According to EAM (force field), hexagonal Cu₃Co₁₁ (P6̄m2) has a bulk modulus K of 167 GPa.

According to PET-MAD-S 1.6 (machine-learned potential), hexagonal TiZrGe (P6̄2m) has a bulk modulus K of 109 GPa.

At the r²SCAN level, monoclinic In₅Zn₂Zr₄ (P2/m) shows a bulk modulus K of 98 GPa.

At the PBEsol level, Nb6CuP2 (P-62m) shows a bulk modulus K of 208 GPa.